{"formula": "Hf₃Zr₃AlBi₂", "sg": "P-62m, hexagonal", "case": "neutral Al-on-Bi antisite, 27-atom supercell", "xc": "LAK", "density of states within about 0.4 eV of the Fermi energy [states/eV per atom]": 0.505}
{"formula": "δ-FeAl3Si2", "sg": "Pbcn, #60", "case": "Zn_{Al} defect (10-fold site), substituted fraction x = 1/12", "xc": "rMS-RPBEl", "density of states within about 0.4 eV of the Fermi energy [states/eV per atom]": 0.279}
{"formula": "Ba2SrAlO", "sg": "P4/mmm", "xc": "GGA-PBEsol", "density of states within about 0.4 eV of the Fermi energy [states/eV per atom]": 0.683, "G_Hill [GPa]": 22.11, "Young's modulus (Voigt–Reuss–Hill average) [GPa]": 55.60, "elastic modulus C11 [GPa]": 64.25, "elastic modulus C12 [GPa]": 16.77, "elastic modulus C13 [GPa]": 29.24}
{"formula": "Ca2RhPt3Si4", "sg": "P-4m2", "case": "neutral Si vacancy (site 1 of 3), 40-atom cell", "xc": "GGA-PBEsol", "density of states within about 0.4 eV of the Fermi energy [states/eV per atom]": 0.432}
{"formula": "Ta2Mo3", "sg": "P4/mmm, #123", "case": "Nb_{Mo} defect (site 2 of 4), with 16.7% niobium", "xc": "HISS", "density of states within about 0.4 eV of the Fermi energy [states/eV per atom]": 0.605}
{"formula": "Mg3CuAl3Ge2", "sg": "P-62m, #189", "xc": "HSE12s", "density of states within about 0.4 eV of the Fermi energy [states/eV per atom]": 0.241}
{"formula": "CsCl-type VRu", "case": "Zn_{V} defect, substituted fraction x = 1/16", "xc": "GGA-PBEsol", "density of states within about 0.4 eV of the Fermi energy [states/eV per atom]": 1.342}
{"formula": "TaW2S5Se", "sg": "Cm, #8", "case": "P_{S} defect (site 3 of 3), with 20% phosphorus", "xc": "r2SCAN+D3(BJ)", "density of states within about 0.4 eV of the Fermi energy [states/eV per atom]": 0.504}
{"formula": "Hf6NiSe2", "sg": "P31m", "case": "neutral H interstitial, 27-atom cell", "xc": "HSE", "density of states within about 0.4 eV of the Fermi energy [states/eV per atom]": 0.450}
{"formula": "KLaTa2O6", "sg": "Fm-3m, #225", "xc": "r²SCAN", "density of states within about 0.4 eV of the Fermi energy [states/eV per atom]": 0.263}
{"formula": "Zr3GaO", "sg": "Cmcm, #63", "case": "neutral V_{Zr} defect (14-fold site), 30-site supercell", "xc": "HSE", "density of states within about 0.4 eV of the Fermi energy [states/eV per atom]": 0.405}
{"formula": "FeMnAl2", "sg": "P4/mmm, #123", "xc": "r²SCAN", "density of states within about 0.4 eV of the Fermi energy [states/eV per atom]": 0.819, "spin polarization near E_F [%]": -45.34, "maximum site-projected spin moment [Bohr magnetons]": 3.076}
{"formula": "NiAs-type ScTe", "sg": "P63/mmc", "case": "B substituting for Te, 12.5% B", "xc": "DFT-LDA", "density of states within about 0.4 eV of the Fermi energy [states/eV per atom]": 0.622}
{"formula": "BaRuIn3", "sg": "R-3m, #166", "case": "Ir_{Ru} defect, substituted fraction x = 1/7", "xc": "r²SCAN", "density of states within about 0.4 eV of the Fermi energy [states/eV per atom]": 0.514}
{"formula": "CuCoNiS4", "sg": "Imma, #74", "case": "neutral V_{Cu} defect, 28-site supercell", "xc": "r²SCAN", "density of states within about 0.4 eV of the Fermi energy [states/eV per atom]": 0.374}
{"formula": "Y5Ge3C", "sg": "P63/mcm", "case": "Si substituting for Ge, 1 in 12", "xc": "DFT-LDA", "density of states within about 0.4 eV of the Fermi energy [states/eV per atom]": 0.569}
{"formula": "SrLaCu2As2", "sg": "P-3m1, #164", "case": "neutral Xe_{i} defect, 24-site supercell", "xc": "HISS", "density of states within about 0.4 eV of the Fermi energy [states/eV per atom]": 0.285}
{"formula": "CaMg2Pt", "sg": "Pnma, #62", "case": "neutral Ca_{Pt} defect, 32-site supercell", "xc": "mBEEF", "density of states within about 0.4 eV of the Fermi energy [states/eV per atom]": 0.491}
{"formula": "Ba3In2As4", "sg": "C2/m, #12", "xc": "GGA-PBEsol", "density of states within about 0.4 eV of the Fermi energy [states/eV per atom]": 0.123}
{"formula": "CaMg8Y3", "sg": "P3m1, #156", "case": "Ti_{Y} defect (next to 3 Ca, 12 Mg and 1 Y), substituted fraction x = 1/9", "xc": "PBEsol+SOC", "remark": "doubtful: the run may have ended in a false, metastable or unconverged electronic or spin state", "density of states within about 0.4 eV of the Fermi energy [states/eV per atom]": 1.086, "total magnetization of the cell [Bohr magnetons]": 0.011, "maximum site-projected spin moment [Bohr magnetons]": 0.032}
{"formula": "ScCuIn", "sg": "P6_3/mmc, #194", "case": "neutral Sc_{i} defect, 36-site supercell", "xc": "GGA-PBEsol", "density of states within about 0.4 eV of the Fermi energy [states/eV per atom]": 0.678}
{"formula": "Heusler LiNi2Ge", "sg": "Fm-3m, #225", "xc": "rev-vdW-DF2", "density of states within about 0.4 eV of the Fermi energy [states/eV per atom]": 0.581}
{"formula": "Mg2Ir5GaB2", "sg": "P4/mbm", "xc": "HSE", "density of states within about 0.4 eV of the Fermi energy [states/eV per atom]": 0.198}
{"formula": "Ca2Zn7In", "sg": "P-4m2, #115", "xc": "r2SCAN+SOC", "density of states within about 0.4 eV of the Fermi energy [states/eV per atom]": 0.415}